First-principles data

## Zr5CN4 [R-3m, no. 166], 2 GPa
PBEsol results
dilatation ΔV/V: -0.751 %

## WMoN [R3m, no. 160], 3 GPa
PBEsol results
dilatation ΔV/V: -0.835 %

## Sc2AlP3 [P-6m2], at 5 GPa
PBEsol results
dilatation ΔV/V: -4.454 %

## VO [I4/mmm], at 8 GPa
PBE results
dilatation ΔV/V: -3.977 %

## Ni2Ge [P6_3/mmc, no. 194], 5 GPa
r2SCAN results
dilatation ΔV/V: -2.381 %

## PbCdSTe [P4/mmm, no. 123], 2 GPa
PBE results
dilatation ΔV/V: -3.986 %

## Pd2Ge [P63/mmc], at 12 GPa
PBE results
dilatation ΔV/V: -6.552 %

## Ge2Si5C5 [Cm, no. 8], 16 GPa
r2SCAN results
remark: doubtful: the cells may differ in a second way, such as a distortion that only some of them made, so their differences needn't come from the stated change
dilatation ΔV/V: -15.18 %